Computed values

compound  system  method  remark  stable charge q between the valence and conduction band edges of a-InGaZnO4 [e]
V_O with NH added, near the amorphous SiO2/amorphous InGaZnO4 interface  1.2 Å into the a-InGaZnO4 from interface 2  r²SCAN  one site in one model; shallow levels aren't counted  0.00
interstitial H atom in the vicinity of the a-Al2O3/a-InGaZnO4 interface  z = 2.1 Å into a-InGaZnO4 (z = 0 at interface 1), nearest bonded atoms 1 O at q = +1 and 1 Zn at q = -1  r²SCAN  one site in one model; shallow levels aren't counted  1